First-principles data

At the DFT (r2SCAN) level, B at the (21-31) twin interface of hcp Ru (most stable site, one solute atom per 0.93 nm²) shows a r_min(B–Ru) measured from the solute of 2.12 angstrom, a Bader charge of solute B of -0.16 e and a Voronoi cell volume of the B solute of 10.3 Å^3.
According to DFT (r2SCAN), B_i at the Σ5 (210)[001] STGB of CsCl-type RuAl (most stable site, one solute atom per 1.19 nm²) has a r_min(B–Ru) measured from the solute of 2.03 angstrom, a r_min(B–Al) measured from the solute of 2.28 angstrom, a Bader charge of solute B of -0.48 e and a Voronoi cell volume of the B solute of 9.8 Å^3.
At the DFT (r2SCAN) level, the Al3Sc(111)/Ru(0001) coincidence interface containing interstitial boron (most stable site, one solute atom per 0.87 nm², matched at 3:13 surface cells, rotated by 16.1°, Ru strained by 2.7% and 2.7%) (remark: an idealized interface, with no sites tried inside the Ru) shows a r_min(B–Ru) measured from the solute of 2.01 angstrom, a r_min(B–Al) measured from the solute of 2.13 angstrom, a r_min(B–Sc) measured from the solute of 2.34 angstrom, a Bader charge of solute B of -1.10 e and a Voronoi cell volume of the B solute of 9.9 Å^3.